DFT results

crystal & symmetry & method & electronic DOS in a window of about ±0.4 eV centered on the Fermi energy [states/eV per atom] \\
\hline
Pd$_2$AuCu$_2$ & Cmcm & r2SCAN+D3(BJ) & 0.499 \\